Calculated properties

Calculations on Rh(C2H4)2(acac) adsorbed on Rh(211) precovered with 1.7 acac per nm² (1.78 nm² cell, acac: acetylacetonate) with RPBE//rev-vdW-DF2 (remark: the same calculation in rev-vdW-DF2 missed its lab check on clean surfaces) yield an E_ads (negative if bound) of 1.83 eV.

Calculations on MoO2Br2 adspecies on the Si termination of Mo5Si3(110) with r²SCAN+rVV10//rev-vdW-DF2 (remark: the same calculation in rev-vdW-DF2 missed its lab check) yield an E_ads (negative if bound) of -3.33 eV and an E_form using solid Mo and HBr, H2O and H2 gases as references of -3.80 eV.

Calculations on adsorbed CH4 on an unsupported MoSe2 monolayer (coverage 0.66 per nm², intact) with HSE06-D3//r²SCAN+rVV10 (remark: not checked against measurements) yield an adsorption energy E_ads (negative = exothermic) of -0.18 eV.

Calculations on Ta(NtBu)(NEt2)3 adsorbed on hydroxylated bixbyite In2O3(111), with 3.4 bridging OH per nm² (coverage 0.56 per nm², intact) with r²SCAN+rVV10 (remark: not checked against measurements) yield an adsorption energy E_ads (negative = exothermic) of -1.58 eV.